We ran r²SCAN on MgPd2Ag (I4/mmm, No. 139) and found that its mass density is 9.06 g/cc, its E_hull (compound itself excluded from the hull) is 2 meV per atom, its cohesive energy of the solid is 3.64 eV/atom and its Fermi-level density of states is 0.28 per eV per atom.
When barium pyrovanadate (P-1, No. 2) is calculated with r2SCAN+U, the mass density is 4.50 g/cc and the E_hull (compound itself excluded from the hull) is -19 meV per atom.
When NaInSn2 (P212121, No. 19) (temperature: 300) is calculated with r2SCAN+rVV10, the LTC in the direction of easiest heat flow at 300 K from the phonon Boltzmann equation at the r2SCAN level is 1.08 W/m-K, the isotopically pure average lattice thermal conductivity at 300 K (r2SCAN, BTE) is 0.89 W/m-K, the relative weight of four-phonon processes in the scattering of heat-conducting phonons at 300 K (r2SCAN Boltzmann transport) is 12.0 %, the κ-weighted median phonon MFP (r2SCAN, BTE, 300 K) is 25.9 nm, the κ_ph,a (300 K, r2SCAN BTE) is 1.08 W/m-K and the b-axis lattice thermal conductivity at 300 K from the Boltzmann transport equation with r2SCAN is 0.78 W/m-K.
When BiSbSi2Te6 (R3, No. 146) (orbitals: Bi Sb Si Te) is calculated with r2SCAN+rVV10, the proportion of silicon p states at the top of the valence band of a free-standing single layer is 1 %, the proportion of tellurium s states at the top of the valence band of a free-standing single layer is 0.00 %, the proportion of tellurium p states at the top of the valence band of a free-standing single layer is 82 %, the relative Bi-s weight at the conduction band edge of the isolated layer is 0.00 %, the relative Bi-p weight at the conduction band edge of the isolated layer is 22 % and the relative Sb-s weight at the conduction band edge of the isolated layer is 0.00 %.
We ran r2SCAN+rVV10 on K2BeGeTe4 (I-42m, No. 121) and found that its mass density is 4.59 g/cc, its E_hull (compound itself excluded from the hull) is 14 meV per atom and its cohesive energy of the solid is 3.13 eV/atom.
We ran a hydrogen-like model (on r2SCAN+rVV10's band mass) on H in an interstitial position in ordered Hg0.75Zn0.25S (P-43m, No. 215) (remark: a hydrogen-like estimate) and found that its depth ΔE of the deepest defect level from the closer of E_c and E_v is 0.00 eV and its donor ionization energy ΔE_D from the conduction band edge is 0.00 eV.
When Ho5ZnIn4(105) (P4/mmm, No. 123) is calculated with r²SCAN, the work function Φ is 3.81 eV.
We ran r²SCAN on HgZnGeS4 (I-4, No. 82) and found that its atomic volume is 22.4 A^3/atom.
We ran r²SCAN on the (11-20) surface of Fe2SiO4 (R3m) and found that its surface energy σ is 1.73 J/m².
When ZnSc2O4 (Fd-3m, No. 227) is calculated with HSE06, the theoretical direct band gap is 4.89 eV, the mass density is 4.37 g/cc and the E_hull (compound itself excluded from the hull) is 35 meV per atom.
When Hf3IrN (Cmcm, No. 63) is calculated with r²SCAN, the magnetic moment is 0.00 μB per atom.
When MnSb2Se4(0001) (R-3m, No. 166) is calculated with r2SCAN+rVV10, the ionisation energy is 5.04 eV.
We ran HSE06 on BaCaPb (Pnma, No. 62) and found that its theoretical direct band gap is 0.66 eV and its theoretical SOC-corrected band gap is 0.37 eV.
We ran the study of adsorption in HSE06+D4 (starting from r2SCAN's structures) on BaAl2Si2(001) (Pnma, No. 62) (remark: at this coverage) and found that its ΔE_ads of H (HSE06-D4) is -0.65 eV, its ΔE_ads(CO) at the HSE06-D4 level is -0.60 eV and its difference in adsorption energies (H minus CO) at the HSE06-D4 level is -0.05 eV.
When epsilon-Cu15Si4(111) is calculated with r²SCAN, the E_ads of H2O (r2SCAN) is -0.63 eV, the E_ads of NH3 (r2SCAN) is -1.10 eV and the ΔE_ad(H2O) − ΔE_ad(NH3) from DFT with r²SCAN is 0.466 eV.
When Zr10Ga3Sb3 (P-62m, No. 189) is calculated with r2SCAN+rVV10, the mass density is 7.27 g/cc, the E_hull (compound itself excluded from the hull) is 21 meV per atom, the cohesive energy of the solid is 5.55 eV/atom and the Fermi-level density of states is 0.46 per eV per atom.
We ran r²SCAN on Nb4CrSi3(301) (I4/mcm, No. 140) and found that its work function Φ is 4.08 eV.
When Fe2Ni5Ga(112) (P4/mmm, No. 123) is calculated with r²SCAN, the r2SCAN E_ads(H2O, molecular) is -0.57 eV.
We ran r2SCAN+rVV10 on PrScSi (I4/mmm, No. 139) and found that its bulk modulus is 72 GPa.
We ran r²SCAN on TiNbFe4(10-10) (P-3m1, No. 164) and found that its adsorption energy E_ads of O at the r2SCAN level is -2.93 eV, its adsorption energy E_ads of C at the r2SCAN level is 1.26 eV and its E_ads(C) − E_ads(O) (r2SCAN) is 4.191 eV.
When Y4AlN3 (P63/mmc, No. 194) is calculated with r2SCAN+rVV10, the bulk modulus is 122 GPa.
When AuCr7N16 (Amm2, No. 38) is calculated with HSE06, the theoretical band gap E_g is 0.00 eV.
When TaMn2Pt9 (P4/mmm, No. 123) is calculated with r²SCAN, the atomic volume is 15.2 A^3/atom.
When Li3TlNb8O22(1-22) (P1, No. 1) is calculated with r²SCAN, the surface energy σ is 0.83 J/m².